First-principles data

## Cu2Nb8O21 (C2/m, no. 12)
r2SCAN+rVV10 results
net magnetization: 0.00 μB per atom

## La2SiO4I2 (P2_1/c, no. 14)
r2SCAN+D4 results
density ρ: 5.08 g/cm³
energy relative to the most stable decomposition products: 7 meV/atom

## LiCaSi (P-6m2, no. 187)
r2SCAN+rVV10 results
formation energy from the elements: -0.37 eV atom⁻¹

## CdTl6Sb (Fm-3m, no. 225)
DFT (r2SCAN) results
V/N: 29.4 Å³ per atom

## KRhTe2 (P-3m1, no. 164), element: Te
a learned potential, harmonic, on a structure that the potential relaxed and DFT didn't results
MLIP-predicted lowest ω_opt(Γ) (< 0 if imaginary): 96 cm⁻¹
highest zone-centre mode wavenumber from an ML force field neglecting LO/TO splitting: 212 cm⁻¹
phonon ω_min over cell-doubling q (ML potential, < 0 if imaginary): 31 cm⁻¹
most negative phonon frequency (MLIP, 0 if no imaginary modes): 0 cm⁻¹
MLIP maximum phonon frequency: 214 cm⁻¹
average phonon frequency from a machine-learning interatomic potential: 136 cm⁻¹

## GaAlN2 (Pna2_1, no. 33)
r2SCAN, averaged at 300 K results
avg. m_h*: 1.39 m₀

## CsB(OH)4·2H2O (C2, no. 5)
DFT (r2SCAN) results
net magnetization: 0.00 μB per atom

## LaCuSi3 (I4mm, no. 107)
DFT (r2SCAN) results
net magnetization: 0.00 μB per atom